Computed values

According to r2SCAN, Zr₂Nb₄C₃Sb₃ in #15 has a Sb 5s electron count per atom (filled states) of 1.5, a centre of gravity of the occupied Sb 5s states with respect to the Fermi energy of -10.11 eV, a Sb 5p electron count per atom (filled states) of 3.5 and a centre of gravity of the occupied Sb 5p states with respect to the Fermi energy of -3.63 eV.
At the r2SCAN level, Tl₂TcF₇ in #15 shows a Tl 6s electron count per atom (filled states) of 1.9, an occupied Tl 6s band center relative to the valence band maximum of -2.38 eV, a Tl 6p electron count per atom (filled states) of 0.4, an occupied Tl 6p band center relative to the valence band maximum of -3.93 eV, a Tc 4d electron count per atom (filled states) of 4.3 and an occupied Tc 4d band center relative to the valence band maximum of -4.48 eV.
According to r2SCAN, Ho₃(SeO₃)₄F in #186 has a F 2p electron count per atom (filled states) of 5.6 and an occupied F 2p band center relative to the valence band maximum of -3.87 eV.
At the r²SCAN+rVV10 level, SrHAt in #129 shows a H 1s electron count per atom (filled states) of 1.7, an occupied H 1s band center relative to the valence band maximum of -1.88 eV, an At 6p electron count per atom (filled states) of 5.7 and an occupied At 6p band center relative to the valence band maximum of -1.60 eV.
At the r2SCAN level, AgHg₂PdF₈ in #10 shows a F 2p electron count per atom (filled states) of 5.6 and an occupied F 2p band center relative to the valence band maximum of -4.34 eV.
According to r2SCAN, Li₄RuTcO₆ in #5 has a Ru 4d electron count per atom (filled states) of 6.1, an occupied Ru 4d band center relative to the valence band maximum of -3.65 eV, a Tc 4d electron count per atom (filled states) of 4.8, an occupied Tc 4d band center relative to the valence band maximum of -4.24 eV, an O 2p electron count per atom (filled states) of 5.0 and an occupied O 2p band center relative to the valence band maximum of -4.27 eV.
According to r²SCAN+rVV10, CH₅NTeZn in #61 has a N 2p electron count per atom (filled states) of 3.9, an occupied N 2p band center relative to the valence band maximum of -6.29 eV, a H 1s electron count per atom (filled states) of 0.5, an occupied H 1s band center relative to the valence band maximum of -6.26 eV, a Zn 3d electron count per atom (filled states) of 10 and an occupied Zn 3d band center relative to the valence band maximum of -6.03 eV.
According to r²SCAN+U+rVV10, Rb2NiHCl6 in C2/m has a Rb 4p electron count per atom (filled states) of 6.0, an occupied Rb 4p band center relative to the valence band maximum of -8.44 eV, a Ni 3d electron count per atom (filled states) of 8.2, an occupied Ni 3d band center relative to the valence band maximum of -3.41 eV, a H 1s electron count per atom (filled states) of 0.5 and an occupied H 1s band center relative to the valence band maximum of -5.20 eV.
At the r2SCAN level, MnFe₂AlC in #12 shows a Mn 3d electron count per atom (filled states) of 5.7, a centre of gravity of the occupied Mn 3d states with respect to the Fermi energy of -2.60 eV, a Fe 3d electron count per atom (filled states) of 6.6, a centre of gravity of the occupied Fe 3d states with respect to the Fermi energy of -2.86 eV, an Al 3p electron count per atom (filled states) of 2.6 and a centre of gravity of the occupied Al 3p states with respect to the Fermi energy of -3.50 eV.
At the r²SCAN+U level, Ba7Fe5Ge2O20 in R-3m shows a Ba 5p electron count per atom (filled states) of 5.9, a centre of gravity of the occupied Ba 5p states with respect to the Fermi energy of -11.23 eV, a Fe 3d electron count per atom (filled states) of 5.7, a centre of gravity of the occupied Fe 3d states with respect to the Fermi energy of -6.02 eV, a Ge 4s electron count per atom (filled states) of 0.5 and a centre of gravity of the occupied Ge 4s states with respect to the Fermi energy of -7.51 eV.
At the r2SCAN level, Zr₆CrBi₂ in #189 shows a Bi 6p electron count per atom (filled states) of 3.7 and a centre of gravity of the occupied Bi 6p states with respect to the Fermi energy of -3.49 eV.
At the r2SCAN level, YNiAl2 in Cmcm shows an Y 4d electron count per atom (filled states) of 2.1, a centre of gravity of the occupied Y 4d states with respect to the Fermi energy of -2.14 eV, a Ni 3d electron count per atom (filled states) of 8.9, a centre of gravity of the occupied Ni 3d states with respect to the Fermi energy of -2.17 eV, an Al 3p electron count per atom (filled states) of 2.3 and a centre of gravity of the occupied Al 3p states with respect to the Fermi energy of -2.83 eV.
At the r2SCAN level, Zr₃Co₃Zn in #63 shows a Zr 4d electron count per atom (filled states) of 3.2, a centre of gravity of the occupied Zr 4d states with respect to the Fermi energy of -2.20 eV, a Co 3d electron count per atom (filled states) of 8.0, a centre of gravity of the occupied Co 3d states with respect to the Fermi energy of -1.83 eV, a Zn 3d electron count per atom (filled states) of 9.9 and a centre of gravity of the occupied Zn 3d states with respect to the Fermi energy of -7.31 eV.
According to r2SCAN, Ba₄GaSi₃ in #25 has a Ba 5p electron count per atom (filled states) of 6.0, a centre of gravity of the occupied Ba 5p states with respect to the Fermi energy of -14.00 eV, a Ga 4s electron count per atom (filled states) of 1.4, a centre of gravity of the occupied Ga 4s states with respect to the Fermi energy of -5.84 eV, a Ga 4p electron count per atom (filled states) of 2.8 and a centre of gravity of the occupied Ga 4p states with respect to the Fermi energy of -1.82 eV.
At the r2SCAN level, BaZnSn in #194 shows a Ba 5p electron count per atom (filled states) of 6.0, a centre of gravity of the occupied Ba 5p states with respect to the Fermi energy of -13.98 eV, a Zn 3d electron count per atom (filled states) of 10, a centre of gravity of the occupied Zn 3d states with respect to the Fermi energy of -7.48 eV, a Sn 5s electron count per atom (filled states) of 1.7 and a centre of gravity of the occupied Sn 5s states with respect to the Fermi energy of -7.18 eV.
According to r2SCAN, PbLuCuSe₃ in #63 has a Cu 3d electron count per atom (filled states) of 9.7, an occupied Cu 3d band center relative to the valence band maximum of -1.97 eV, a Se 4p electron count per atom (filled states) of 4.7 and an occupied Se 4p band center relative to the valence band maximum of -2.88 eV.
At the r²SCAN+rVV10 level, LiLaSb2 in P4/nmm shows a Sb 5p electron count per atom (filled states) of 3.8 and a centre of gravity of the occupied Sb 5p states with respect to the Fermi energy of -1.87 eV.
According to r2SCAN, Rh2SnS3 in P-3m1 has a Rh 4d electron count per atom (filled states) of 8.0, a centre of gravity of the occupied Rh 4d states with respect to the Fermi energy of -2.58 eV, a Sn 5s electron count per atom (filled states) of 1.6, a centre of gravity of the occupied Sn 5s states with respect to the Fermi energy of -7.06 eV, a Sn 5p electron count per atom (filled states) of 1.9 and a S 3p electron count per atom (filled states) of 4.4.
According to r²SCAN+rVV10, C₁₁H₁₂O₂S₂ in #4 has a C 2p electron count per atom (filled states) of 2.9, an occupied C 2p band center relative to the valence band maximum of -4.79 eV, a H 1s electron count per atom (filled states) of 0.7, an occupied H 1s band center relative to the valence band maximum of -5.56 eV, an O 2p electron count per atom (filled states) of 4.8 and an occupied O 2p band center relative to the valence band maximum of -2.88 eV.
At the r2SCAN level, DyCu₄Ag in #216 shows a Dy 5d electron count per atom (filled states) of 2.6, a centre of gravity of the occupied Dy 5d states with respect to the Fermi energy of -2.72 eV, a Cu 3d electron count per atom (filled states) of 9.7, a centre of gravity of the occupied Cu 3d states with respect to the Fermi energy of -3.12 eV, an Ag 4d electron count per atom (filled states) of 9.8 and a centre of gravity of the occupied Ag 4d states with respect to the Fermi energy of -5.12 eV.
At the r2SCAN level, V10Ge6N in P-31m shows a V 3d electron count per atom (filled states) of 4.0, a centre of gravity of the occupied V 3d states with respect to the Fermi energy of -2.04 eV, a Ge 4s electron count per atom (filled states) of 1.4, a centre of gravity of the occupied Ge 4s states with respect to the Fermi energy of -9.73 eV, a Ge 4p electron count per atom (filled states) of 3.1 and a centre of gravity of the occupied Ge 4p states with respect to the Fermi energy of -3.88 eV.
According to r²SCAN+rVV10, C₂₆H₆F₁₀N₂ in #2 has a F 2p electron count per atom (filled states) of 5.2 and an occupied F 2p band center relative to the valence band maximum of -6.40 eV.
According to r2SCAN, V₄C₂SbS in #187 has a Sb 5p electron count per atom (filled states) of 3.5, a centre of gravity of the occupied Sb 5p states with respect to the Fermi energy of -4.29 eV, a S 3p electron count per atom (filled states) of 4.6 and a centre of gravity of the occupied S 3p states with respect to the Fermi energy of -5.67 eV.
At the r²SCAN+rVV10 level, Rb₂Sc₂NpS₆ in #12 shows a Rb 4p electron count per atom (filled states) of 6.0, an occupied Rb 4p band center relative to the valence band maximum of -10.59 eV, a Sc 3d electron count per atom (filled states) of 1.6, a Np 6d electron count per atom (filled states) of 2.4, a Np 5f electron count per atom (filled states) of 3.9 and an occupied Np 5f band center relative to the valence band maximum of -0.54 eV.
According to r²SCAN+rVV10, C₄H₄CdN₁₀ in #60 has a Cd 4d electron count per atom (filled states) of 10, an occupied Cd 4d band center relative to the valence band maximum of -7.33 eV, a C 2p electron count per atom (filled states) of 1.9, an occupied C 2p band center relative to the valence band maximum of -6.53 eV, a N 2p electron count per atom (filled states) of 3.6 and an occupied N 2p band center relative to the valence band maximum of -5.12 eV.
According to r²SCAN+U, Rb₂SrPuBr₆ in #14 has a Rb 4p electron count per atom (filled states) of 6.0, an occupied Rb 4p band center relative to the valence band maximum of -13.12 eV, a Pu 6d electron count per atom (filled states) of 1.0, an occupied Pu 6d band center relative to the valence band maximum of -5.36 eV, a Pu 5f electron count per atom (filled states) of 6.0 and an occupied Pu 5f band center relative to the valence band maximum of -0.36 eV.
According to r2SCAN, La7Mg3Rh2 in Cm has a La 5d electron count per atom (filled states) of 2.4, a centre of gravity of the occupied La 5d states with respect to the Fermi energy of -1.39 eV, a La 4f electron count per atom (filled states) of 0.1, a centre of gravity of the occupied La 4f states with respect to the Fermi energy of -1.45 eV, a Rh 4d electron count per atom (filled states) of 8.3 and a centre of gravity of the occupied Rh 4d states with respect to the Fermi energy of -2.68 eV.
At the r2SCAN level, Pd2PtZn9 in P-1 shows a Pd 4d electron count per atom (filled states) of 9.6, a centre of gravity of the occupied Pd 4d states with respect to the Fermi energy of -3.35 eV, a Pt 5d electron count per atom (filled states) of 9.4, a centre of gravity of the occupied Pt 5d states with respect to the Fermi energy of -3.56 eV, a Zn 3d electron count per atom (filled states) of 10 and a centre of gravity of the occupied Zn 3d states with respect to the Fermi energy of -7.69 eV.
At the r2SCAN level, Ni₇Ge in #187 shows a Ni 3d electron count per atom (filled states) of 8.8, a centre of gravity of the occupied Ni 3d states with respect to the Fermi energy of -2.19 eV, a Ge 4s electron count per atom (filled states) of 1.5, a centre of gravity of the occupied Ge 4s states with respect to the Fermi energy of -10.11 eV, a Ge 4p electron count per atom (filled states) of 3.2 and a centre of gravity of the occupied Ge 4p states with respect to the Fermi energy of -5.07 eV.
At the r²SCAN+rVV10 level, Tl₂BeSnSe₄ in #82 shows a Tl 6s electron count per atom (filled states) of 1.9, an occupied Tl 6s band center relative to the valence band maximum of -4.48 eV, a Tl 6p electron count per atom (filled states) of 0.9, a Sn 5s electron count per atom (filled states) of 1.3, an occupied Sn 5s band center relative to the valence band maximum of -7.99 eV and a Sn 5p electron count per atom (filled states) of 2.1.
According to r2SCAN, ordered SnAs₀.₅P₀.₅ in #38 has a Sn 5s electron count per atom (filled states) of 1.5, a centre of gravity of the occupied Sn 5s states with respect to the Fermi energy of -7.02 eV, a Sn 5p electron count per atom (filled states) of 2.1, an As 4s electron count per atom (filled states) of 1.6, a centre of gravity of the occupied As 4s states with respect to the Fermi energy of -11.13 eV and an As 4p electron count per atom (filled states) of 3.6.
According to r²SCAN+rVV10, C6H14Cl2FeNO5 in P-1 has a N 2p electron count per atom (filled states) of 3.2, an occupied N 2p band center relative to the valence band maximum of -6.26 eV, a H 1s electron count per atom (filled states) of 0.6, an occupied H 1s band center relative to the valence band maximum of -4.97 eV, a Fe 3d electron count per atom (filled states) of 5.8 and an occupied Fe 3d band center relative to the valence band maximum of -3.82 eV.